## InAl6N7 (space group R3m)
PBEsol results
bulk modulus K: 188 GPa